Computed values

Mg2 Rh1 (space group I4/mmm, no. 139) by r2SCAN+rVV10 => magnetic moment per atom 0.0 Bohr magnetons per atom
Ca4 P2 Se1 (space group I-42d, no. 122) by r²SCAN => magnetic moment per atom 0.0 Bohr magnetons per atom